vacuum-separated Hf0.5Zr0.5O2 (112) slab containing 8 cation planes and constructed from the tetragonal structure (space group P42/nmc), indexed with a = 3.6 Å, b = 3.6 Å, c = 5.2 Å, alternating Hf/Zr layers, coverage of 2 H2O per 37 Å² surface cell on each side by r²SCAN+rVV10 (remark: not checked against measurements; it may have no barrier to the lower form; sensitive to the arrangement of H; only metastable) -> bond length averaged over cation layer 1 counting inward from the surface with the higher vacuum level E_vac 2.099 Å, bond length averaged over cation layer 2 counting inward from the surface with the higher vacuum level E_vac 2.121 Å, bond length averaged over cation layer 3 counting inward from the surface with the higher vacuum level E_vac 2.144 Å, bond length averaged over cation layer 4 counting inward from the surface with the higher vacuum level E_vac 2.139 Å, bond length averaged over cation layer 5 counting inward from the surface with the higher vacuum level E_vac 2.142 Å, bond length averaged over cation layer 6 counting inward from the surface with the higher vacuum level E_vac 2.160 Å
Pca2_1 ZrO2 (010) slab in vacuum (6 cation layers), polar axis ∥ c, double-sided H2O adsorption at 4 per 27 Å² per face by r²SCAN+rVV10 (remark: not checked against measurements) -> average bond length d_avg in cation layer 1 from the surface (mean of both sides of the slab) 2.141 Å, average bond length d_avg in cation layer 2 from the surface (mean of both sides of the slab) 2.150 Å, average bond length d_avg in cation layer 3 from the surface (mean of both sides of the slab) 2.150 Å